DFT results

Formula  System  Functional  Remark  ¹⁷O quadrupole coupling C_Q (eQV_zz/h) [MHz]
amorphous ternary oxide containing indium and zinc in a mole ratio of 1 to 1  O atom (bonded to 1 In and 3 Zn; 3.20 Å from the defect) at interstitial H (charge +1; as a hydroxyl; nearest metals Zn at 2.5 Å, Zn at 2.5 Å, Zn at 2.5 Å, In at 2.7 Å and In at 2.8 Å)  HSE06 on r2SCAN geometries  such values missed their lab check; a learned potential made the glass; includes a lasting rearrangement of the glass  -1.27
amorphous In-Zn oxide (In:Zn = 2:1)  O atom (bonded to 3 In and 1 Zn; 2.85 Å from the defect) at an O vacancy holding one H (charge +1; as H on metal; the missing O was bonded to 3 In; nearest metals In at 2.0 Å, In at 2.3 Å, In at 3.4 Å, In at 3.6 Å and In at 3.8 Å)  HSE06 on r2SCAN geometries  such values missed their lab check; a learned potential made the glass  3.69